Compound, Case, Functional, Mean anion shift relative to the cation sublattice [Å], Path-averaged effective charge of an anion [e]
HfO₂ (Pca2₁) doped with Ce at 12.5% of the cation sublattice, "biaxially strained (0%) (111) film, single Hf₂₈Ce₄O₆₄ SQS, coherent polarization reversal by exchange of the polar and nonpolar spacer layers", r²SCAN+rVV10, 0.537, -1.93